Simulation summary

When KLiCa2(PO4)2 [P-3] is calculated with r²SCAN, the net magnetic moment μ is 0.00 Bohr magnetons per atom.
When FeInO3 [R3m] is calculated with r²SCAN, the formation energy per atom is -1.75 eV/atom.
We ran r2SCAN+rVV10 on Bi2 Ge2 Se4 Te1 [P$\bar{3}$m1] and found that its net magnetic moment μ is 0.00 Bohr magnetons per atom.
When Ca1 S3 Sn2 [P$\bar{3}$m1] is calculated with r²SCAN, the cell volume per atom is 24.4 Å³ per atom.
We ran r2SCAN+rVV10 on Mo1 O3 [C2] and found that its theoretical energy band gap is 2.10 eV. In experiments on Mo1 O3 (Pnma), the optical gap is 3.05 eV (direct edge, optical spectra).
When Cs3 O8 Sc1 V2 [P$\bar{3}$m1] is calculated with r²SCAN, the theoretical E$_g$ (direct) is 3.64 eV.
We ran r²SCAN on B3 Be1 K1 N4 [Pmm2] and found that its theoretical energy band gap is 2.70 eV.
We ran r2SCAN+rVV10 on InTaOBr4 [C2] and found that its cell volume per atom is 26.6 Å³ per atom.
When W5SiB2 [I4/mcm] is calculated with r2SCAN, from the optical spectrum, the plasma frequency ω$_p$ of the free electrons is 5.22 eV.
When Cl3 Mg1 Rh1 Se1 [P2$_1$/m] is calculated with r2SCAN+rVV10, averaged at 300 K, the direction-averaged hole mass is 2.94 m_0.
When SrCaI2F2 [P4mm] is calculated with HSE, the theoretical E$_g$ (direct) is 5.27 eV.
We ran r2SCAN+rVV10 on Cs2 S1 [P6$_3$/mmc] and found that its maximum Brillouin figure of merit n⁷p²/(ρv) is 344.1 10⁻⁹ m² s/kg, its mean refractive index change per unit pressure is 28.45 10⁻³ per GPa, its largest stress-optical coefficient is 8 per TPa and its maximum acousto-optic figure of merit M$_2$ for longitudinal waves is 25.13 10⁻¹⁵ s³/kg.